Computed values

[HSE] wurtzite MgTe in P6_3mc, No. 186, under +3% shear between [11-20] and [1-100]: calculated smallest direct gap = 3.231 eV [experiment: unstrained MgTe (β, wurtzite, P63mc): band gap 3.49 eV (direct)]